DFT results

| Compound | Space group | Case | Method | Remark | Ionization potential [eV] | expt. |
|---|---|---|---|---|---|---|
| cubic HgTe | F$\bar{4}$3m | (110) face, 11.5 Å film | DFT (PBEsol) | - | 4.85 | HgTe (F-43m): ionisation energy = 5.5 eV (photoelectric threshold) |
| AlInPAs | R3m | (11$\bar{2}$0) face, 4.1 Å film | HSE06@PBE | - | 5.96 | - |
| HfSSe | P3m1 | nanosheet, 2 layers | optB88-vdW | doubtful | 6.04 | - |
| LiH | Fm-3m | (001) surface, 4.0 Å film | DFT (PBE) | - | 4.08 | - |